Simulation summary

| Compound | Space group | Case | Functional | Result | observed |
|---|---|---|---|---|---|
| monoclinic MgWO4 | - | +1.6% (100) biaxial strain | PBE0@PBE | computed electronic band gap 5.77 eV | unstrained MgWO4 (wolframite, P2/c): band gap 4.06 eV (direct, optical absorption) |
| V3Mn3Ga2N2 | P-4m2 | -1% (110) biaxial strain | PBE | magnetic moment 0.38 μB per atom | - |
| Cd3Hg3S4Se2 | P3m1 | - | PET-OMAD-S (machine-learned potential) | compression modulus 56 GPa | - |
| Zn3SiO5 | P4/nmm | - | PBE | enthalpy of formation -1.80 eV atom⁻¹ | - |
| SiGeO4 | I41md | uniaxial strain ∥ [001]: -1% | r2SCAN | computed electronic band gap 4.14 eV | - |
| AlB4N4P | R3m | - | MACE-MPA-0 (machine-learned potential) | elastic constant C44 112.4 GPa | - |
| Ti7CoSi8 | Pm | - | PBEsol | D_calc 4.553 g/cm^3; ⟨dNN⟩ 2.450 angstrom; lattice parameter a 6.317 angstrom; lattice constant b 3.637 angstrom; c-axis lattice parameter 9.823 angstrom; lattice angle β of the conventional cell 91.24 deg | - |
| WMoS4 | - | two-dimensional structure | PET-OMAD-S (machine-learned potential) | minimum optical phonon frequency ω_min at the Γ point (imaginary modes negative) 141.8 cm^-1 | - |
| CuF | F-43m | - | r2SCAN | DOS within ~0.2 eV of EF 1.331 states/eV per atom; average electron speed at the Fermi level 0.869 10⁵ m/s; energy difference ΔE with respect to the I4/mmm phase 82.23 meV/atom | - |
| TiSiO4 | P2 | +3% equibiaxial strain in (010), other strain components zero | MACE-MPA-0 (machine-learned potential) | strain energy Es 6.518 meV/atom; average in-plane stress (σxx + σyy)/2 (tensile > 0) 2.334 GPa | - |
| MoW2NbC4 | Pmm2 | under an applied pressure of 5 GPa | r2SCAN+rVV10 | computed electronic band gap 0.00 eV | - |
| NiCu | Pm-3m | - | PBEsol | magnetic moment 0.11 μB per atom | - |